Simulation summary

## Ta2AsP (Imm2), neutral Ta interstitial, 36-atom cell
DFT (r2SCAN) results
density of states within about 0.4 eV of the Fermi level: 0.279 states/eV per atom

## PdNi3Si4 (Pm), Pt substituting for Ni (site 1 of 3), 16.7% Pt
DFT (PBE) results
density of states within about 0.4 eV of the Fermi level: 0.312 states/eV per atom

## Si2CGe (#156), phosphorus dopant on a silicon site (P_Si) (3-fold site), 1 in 18
DFT (r2SCAN) results
density of states within about 0.4 eV of the Fermi level: 0.151 states/eV per atom

## V6HgGe (#200)
DFT (r2SCAN) results
remark: doubtful
density of states within about 0.4 eV of the Fermi level: 1.316 states/eV per atom